formula; space group; case; theory; remark; result; measured
orthorhombic Mn₂AlGa₂; Cmmm; -; MACE-MPA-0 (machine-learned potential); -; "VRH shear modulus G 37.75 GPa; Hill Young's modulus E_H 100.7 GPa; polycrystalline Poisson's ratio ν (Hill average) 0.334; v_L (polycrystal) 4.837 km/s; speed of sound (shear waves, polycrystal) 2.418 km/s; θ_D from the mean sound velocity 333.4 K"; -
Nb2Co2CuAg; Pmma; +3% shear strain between [100] and [010]; PET-OMat-S (machine-learned potential); -; "E_strained − E_unstrained 2.735 meV/atom; shearing stress 2.018 GPa"; -
monoclinic CdSnO₃ (cadmium metastannate); C2/m; -; SevenNet-0 (machine-learned potential); -; V/N 14.6 Å3/atom; -
cubic InPtAgGa; F4̄3m; -; MACE-MPA-0 (machine-learned potential); -; V/N 18.3 Å3/atom; -
tetragonal NaLaHf₂O₆; P4/mmm; -; DFT (PBE); doubtful; conduction-band effective mass 0.60 m_0; -
rhombohedral Pb₂CGe; R3m; -; r2SCAN meta-GGA; -; "average DOS within approximately ±0.2 eV of the Fermi level 0.233 states/eV per atom; Fermi velocity averaged over the Fermi surface 5.837 10⁵ m/s"; -
zinc-blende indium antimonide; F4̄3m; -; DFT (PBE); -; bulk elastic modulus 37 GPa; bulk modulus 46.2 GPa
K2AgInCl6; Fm-3m; -; PET-MAD-S 1.6+D3(BJ) (machine-learned potential); -; V/N 27.3 Å3/atom; -
Pb2ZrTiO6; Fm-3m; -; r2SCAN meta-GGA; -; "a 8.093 angstrom; density 8.138 g/cm^3; mean nearest-neighbor separation 2.154 angstrom; minimum first-shell distance around Pb 2.862 angstrom; distance from lead to the furthest atom in its first coordination sphere 2.862 angstrom"; -
B3 silver bromide; -; +1% equibiaxial strain in (001); GFN1-xTB (tight binding); -; "harmonic mean of the directional hole effective masses 1.246 m_0; E_strained − E_unstrained 0.360 meV/atom; mean in-plane stress σ_∥ (positive = tensile) 0.187 GPa"; unstrained AgBr (Fm-3m): hole mass 1.11 m_e (weighted average)
orthorhombic Ni₄O₅; Cmcm; -; DFT (PBEsol); -; computed energy gap 0.00 eV; -
Zr2GeSiO8; P3; -; rigid-ion Morse (force field); -; V/N 25.4 Å3/atom; -
trigonal Ga₂InN₂Sb; P3m1; -; LAK; -; average DOS within approximately ±0.2 eV of the Fermi level 0.186 states/eV per atom; -
tetragonal LiScMn₂O₄; P4/mmm; at the lattice parameters of LiScFe₂O₄; DFT (PBE); -; "average DOS within approximately ±0.2 eV of the Fermi level 0.272 states/eV per atom; spin polarization ratio near the Fermi energy -43.06 %; highest spin magnetic moment among all atomic sites 2.908 Bohr magnetons"; -
trigonal SnO₂ (tin dioxide); P3₂21; -; DFT-LDA; -; "density 5.686 g/cm^3; mean nearest-neighbor separation 1.947 angstrom; a 5.013 angstrom; c 6.066 angstrom; mean distance d_avg of the 4 nearest atoms from the Sn site 1.956 angstrom"; SnO2 (tetragonal, P42/mnm): density 6950 kg/m³ (293 K)
rhombohedral TlBiTe₂ (thallium bismuth telluride); R3̄m; -; DFT (PBE); -; V/N 36.3 Å3/atom; -